Calculated properties

1. CuLa$_{11}$Nb$_{4}$O$_{28}$ (#1): r2SCAN incompressibility 115 GPa
2. Cd$_{2}$LuRh$_{2}$ (#139): r2SCAN incompressibility 112 GPa